DFT results

hybrid DFT (HSE06) run on cubic Y2O3 (Ia-3), F on O's site next to Ge on Y's site, charge -1, spin 1/2, on the Y site with 6 O at a mean 2.28 Å, about C1 symmetry, nucleus: Y with 1 F at 2.22 Å and 5 O at 2.23 to 2.34 Å, 3.48 Å from the atom with the most spin (remark: the isotropic part lacks core polarization) finished: smallest-magnitude principal component of A(⁸⁹Y) = -8.74 MHz, ⁸⁹Y HFC principal value (middle in magnitude) = -9.06 MHz, ⁸⁹Y HFC principal value (largest in magnitude) = -14.0 MHz